Simulation summary

Ga₄B₆O₁₅ (R3, No. 146) was studied in r2SCAN, where its pressure coefficient of the band gap dE_g/dP equals 74.2 meV/GPa, its calculated dE_g/d ln V equals -6.49 eV and its bulk modulus equals 87.5 GPa.
Within HSE06, YSc₂S₂ (R3̄m, No. 166) is found to have a calculated energy band gap of 0.00 eV.
Cr₄RuRh (F4̄3m, No. 216) was studied in r2SCAN (remark: With all its spins parallel, the crystal lies 0.21 meV per spin above this order in r2SCAN, which is far less than in the model. So its spins don't follow the model, and none of these values can be relied on), where its Néel temperature equals 16 K, its molecular-field ordering temperature equals 45 K, its θCW equals -86 K and its magnon bandwidth W equals 193 meV.
Within r2SCAN, La3Ag4Si4 (Immm) is found to have a volume-normalised absorption cross-section of a small spherical particle in water over 400–700 nm of 12 μm²/μm³ and a volume-normalised absorption cross-section of a small spherical particle in water over 700–1350 nm of 4.7 μm²/μm³.
MnNi₂ (I4₁/amd, No. 141) was studied in r2SCAN, where its resistivity × MFP, worst axis equals 14.5 ×10⁻¹⁶ Ω m² and its spin polarisation of the current equals 51 %.
Tl2ReBr6 (P-1) was studied in r²SCAN+rVV10, where its hole DOS mass mdh equals 5.5 m_0, its hole effective density of states (Nv) at room temperature equals 3.2e+20 cm⁻³ and its energy separation to the next valence band of the same spin equals 0.00 eV.
SrMg₂Zn₂Si₂ (R3̄m, No. 166) was studied in r2SCAN, where its Zn 3d PDOS per atom integrated over occupied states equals 10, its occupied Zn 3d band center relative to the Fermi level equals -8.32 eV, its Si 3p PDOS per atom integrated over occupied states equals 4.2 and its occupied Si 3p band center relative to the Fermi level equals -3.51 eV.
Within r2SCAN, Ti₃MoMn₄ (P4/mmm, No. 123) is found to have a DOS(EF) of 0.49 per eV per atom.